Computed values

IrBiSb (P-1, triclinic), neutral antisite Sb on the Bi sublattice (Sb_{Bi}), relative to the pure elements, supercell of 36 atoms
functional: MS1
remark: doubtful: it includes the strain energy of another functional's geometry
E_form: -0.48 eV

Ti2GaC MAX phase (P63/mmc)
functional: optB88-vdW
near-Fermi-level density of states (DOS, window half-width ≈ 0.4 eV): 0.408 states/eV per atom

La3NiSn (P63/mmc), Cd substituting for Sn, 1 in 6
functional: r2SCAN+SOC
near-Fermi-level density of states (DOS, window half-width ≈ 0.4 eV): 0.997 states/eV per atom

BaPt4Si4 (I4/m, tetragonal), (100) slab, d_slab = 4.2 Å
functional: DFT (PBEsol)
near-Fermi-level density of states (DOS, window half-width ≈ 0.2 eV): 0.598 states/eV per atom